Computed values

According to r2SCAN, Nb3Mo2VC2N4 [Cm] has a mean V-site bond distance (CN = 6) of 2.135 Å.

At the revM06 level, BaLa2FeS5 [I4/mcm, No. 140] (magnetic moments reversed on every other (101) plane) shows a calculated direct gap E_g,dir of 4.037 eV and a maximum site-projected spin moment of 3.535 μB.